First-principles data

α-cristobalite SiO₂(101) slab bearing 4.9 fluorine atoms per square nanometer, recoil ejection of SiF from the surface, single 24.24 eV recoil event, entire SiF fragment knocked perpendicularly away from the surface, initially held by 3 Si–O bonds with its Si atom 1.45 Å lower than the highest atom, lateral cell area 1.63 nm², 0 K by r²SCAN molecular dynamics -> m(SiF) within the atomic spheres at t = 5.45 fs 0.00 Bohr magnetons, m(SiF) within the atomic spheres at t = 11.11 fs 0.00 Bohr magnetons, m(SiF) within the atomic spheres at t = 18.4 fs 0.34 Bohr magnetons, m(SiF) within the atomic spheres at t = 26.95 fs 0.24 Bohr magnetons, m(SiF) within the atomic spheres at t = 37.5 fs 0.00 Bohr magnetons, m(SiF) within the atomic spheres at t = 48.12 fs 0.00 Bohr magnetons
bixbyite In2O3 (space group Ia-3), W on In's site, C2-symmetric In site, charge +3 by DFT (r2SCAN) -> W self-force constant along the softest principal axis 35.0 eV/Å², intermediate principal on-site spring constant k_mid of tungsten 39.8 eV/Å², W self-force constant along the stiffest principal axis 46.2 eV/Å²
beta-Ga2O3 (space group C2/m), vacancy on O's site, threefold (two tetrahedral Ga neighbors) O site, neutral, 1e20 defects/cm³ by HSE06 (partly with r²SCAN force constants) + T-matrix and Boltzmann transport (remark: the same calculation in r2SCAN missed its lab check; a lower structure may have been missed; this charge state may not be the stable one) -> avg. phonon-defect relaxation rate 1/τ_def (f = 1.5 THz) 0.81 ns⁻¹, avg. phonon-defect relaxation rate 1/τ_def (f = 2 THz) 3.2 ns⁻¹, avg. phonon-defect relaxation rate 1/τ_def (f = 3 THz) 30 ns⁻¹, avg. phonon-defect relaxation rate 1/τ_def (f = 4 THz) 43 ns⁻¹, avg. phonon-defect relaxation rate 1/τ_def (f = 6 THz) 56 ns⁻¹
Si, Crᵢ–B(Si), lowest-energy structure taken separately for each charge by hybrid DFT (HSE06) (remark: a charge isn't stable at this strain) -> charge transition level ε(+1/0) relative to the VBM at +2% biaxial strain in the (001) plane, most favorable defect orientation -0.015 eV
a-InGaO (In:Ga = 1:2), Ga atom (bonded to 4 O; to 5 O without the defect; 3.95 Å from the defect) at an O vacancy holding one H (charge -1; as H on metal; the missing O was bonded to 2 In and 2 Ga; nearest metals Ga at 1.9 Å, Ga at 2.4 Å, In at 2.5 Å, In at 2.6 Å and In at 2.7 Å) by HSE06 on r²SCAN geometries (remark: such values missed their lab check; a learned potential made the glass; metals trap two of the electrons, and in HSE06 such forms are almost never as stable as charge +1) -> ⁷¹Ga C_Q -26.8 MHz
amorphous In-Ga-Zn oxide (In:Ga:Zn = 2:2:1), Ga atom (bonded to 4 O at 1.80 to 1.88 Å) (the lower in coupling of 2 such), defect-free, quenched sample 6 by DFT (r2SCAN) (remark: such values missed their lab check; a learned potential made the glass) -> ⁷¹Ga C_Q 15.0 MHz, electric field gradient asymmetry parameter 0.67
the gas-phase reaction AlHI2 → AlI2 + H by a collision-limit estimate on ωB97M-V//PBE0-D3(BJ) with Lindemann falloff (remark: not checked against measurements) -> log₁₀ kub (s⁻¹), upper bound at T = 300 °C and p(N₂) = 100 Pa -17.8
low-density a-InGaZnO₄ (ρ = 4.75 g/cm³), O atom (neighbours Zn at 1.84 Å (which has 4 O), In at 2.04 Å (5 O), In at 2.05 Å (5 O)), non-defective cell, melt-quench realization 1, spectrum broadened by 1 eV, photon energies calibrated using the experimental ZnO peak by LAK with a full core hole on r²SCAN geometries (remark: such values missed their lab check; a learned potential made the glass) -> O K-edge absorption onset at a cross section of 0.25 Mb 531.27 eV, centroid energy of the O K-edge absorption spectrum between 528 and 548 eV 538.68 eV, photon energy of the 1st of 4 absorption maxima at the oxygen K edge 532.8 eV, E_peak (O K-edge XAS, 2nd of 4 peaks) 535.0 eV, O K-edge XANES peak position (peak 3 of 4) 540.0 eV, O K-edge XANES peak energy (peak 4 of 4) 545.4 eV
loss of Cl⁻ from ZnClBr on gas-phase electron attachment to leave neutral ZnBr by B2GP-PLYP-D3(BJ)//ωB97X-D3(BJ) (remark: not checked against measurements) -> thermodynamic energy threshold E_thr at 0 K 0.77 eV
wurtzite-type GaN with magnesium substituted on 4.17% and hafnium on 4.17% of the cation sites, fully relaxed, single Ga₄₄Mg₂Hf₂N₄₈ SQS by r²SCAN+rVV10 (remark: not checked against measurements) -> longitudinal acoustic velocity along c (open circuit) 7.75 km s⁻¹
gas-phase dissociation mmp⁻ → CH3OCH2C(CH3)2 + O⁻, parent molecule: 1-methoxy-2-methyl-2-propoxyl radical by ωB97M-V//ωB97X-D3(BJ) (remark: not checked against measurements) -> dissociation energy at 0 K 4.49 eV
F-covered Ir(111) (1.0 F atoms per nm² on the terrace), etch step *IrF3 + *F → IrF4(g) (the Ir is an adatom, and takes F from the terrace), surface unit cell of 1.02 nm² by rev-vdW-DF2//r²SCAN+rVV10 (remark: not checked against measurements; a higher saddle may lie on the way; the open-shell product is less sure) -> overall barrier including desorption (largest rise from any state to a later one) 2.96 eV
gaseous ReO2(OMe), name: methoxodioxorhenium by ωB97X-D3(BJ) -> net atomic charge of rhenium in the Hirshfeld scheme 0.61 e, net Hirshfeld charge on each monatomic O ligand of the central Re -0.30 e, Hirshfeld fragment charge of CH3O -0.02 e
zinc blende GeSi, vanadium atom occupying a silicon lattice site, ordered structure, charge state -1, 2 unpaired electrons by hybrid DFT (HSE06) (remark: from a small supercell, whose images affect the defect strongly) -> V-Ge bond length (4 nearest Ge atoms) 2.46 Å, k_stretch(V–Ge) for the 4 nearest Ge atoms 8.2 eV/Å²
loss of one H atom from adsorbed BH₃ to the Mo(110) surface, leaving BH₂* and H*, at a bromine precoverage of 6.2 atoms per nm², 1.12 nm² surface supercell by harmonic transition-state theory on r²SCAN+rVV10//rev-vdW-DF2 (remark: the same calculation in rev-vdW-DF2 missed its lab check on clean surfaces' barriers; any barrier to entering the layer is left out) -> log10 of the reactive sticking probability at 300 °C, assuming no blocking by the layer 0.0
the reactant complex of the gas-phase oxygen transfer MoO3 + CO → MoO2 + CO2, singlet by PBE0-D3(BJ)//ωB97X-D3(BJ) (remark: not checked against measurements) -> enthalpy at 298 K with respect to the infinitely separated reactants -128.2 kJ/mol